Simulation summary

When intermetallic MnRu2Bi [No. 225] is calculated with LDA, the electronic density of states near the Fermi level (within about 0.2 eV) is 0.736 states/eV per atom, the average band velocity magnitude at EF is 2.692 10⁵ m/s, the electron spin polarization in an energy window around EF is 93.47 % and the maximum atom-resolved spin moment is 3.342 μ_B.